## Cu(110) [Fm3̄m]/CdSnAs₂(110) [I4̄2d] interface
r2SCAN+rVV10 with HSE06 band edges results
remark: this method failed a lab check: a barrier's change between two metals on one substrate
electron barrier: -0.373 eV
hole barrier: 0.564 eV

## HfSc/a-HfO₂
r²SCAN results
remark: a learned potential made the glass
work function of the parted electrode: 3.22 eV
unrelaxed work of separation: 3.82 J/m²